DFT results

Calculations on a two-dimensional structure of TaTe5 (Cmcm) (1 layer) with HSE06+D3(BJ) yield a density of states N(E) averaged over approximately EF ± 0.2 eV of 0.334 states/eV per atom.